Simulation summary

With RPBE at r²SCAN's lattice, we obtain for C on Al's site in alpha-Al2O3 in R-3c (charge +3, C1 but nearly C3 symmetry) an average C–O bond length over 3 bonds to the defect C of 1.305 angstrom.